Within HSE06, Tl2BaZnF6 (R-3) is found to have a calculated energy gap of 5.31 eV. Within HSE06, C7H15B10CoS2 (P-1) is found to have a calculated energy gap of 2.50 eV.